Simulation summary

With DFT (PBEsol), we obtain for the band of the umbrella of CH3 bonded to Al and Mo (one mode per cell) at the reacting site after the step AlHMe2 → AlMe2* + H* on pristine Mo(110) (in-plane cell area of 1.1 nm²) (remark: not checked against measurements; the product may have lower forms) an infrared intensity (per cell, field normal to the surface) of 0.0 km/mol.